DFT results

Si<sub>7</sub>C in Pmm2 was studied in SCAN (remark: doubtful: it includes the strain energy of another functional's geometry), where its ΔE<sub>f</sub> equals 0.13 eV/atom.

Lu<sub>2</sub>AlSn<sub>3</sub>O<sub>6</sub> in C2/m was studied in r2SCAN, where its ΔE<sub>f</sub> equals -2.45 eV/atom.